{"formula": "MoNbTe4", "case": "2D slab", "xc": "PET-OMat-S (machine-learned potential)", "heat of formation [eV per atom]": -0.36}
{"formula": "NbZr2Hf3N6", "sg": "P3m1", "xc": "DFT (r2SCAN)", "heat of formation [eV per atom]": -1.76}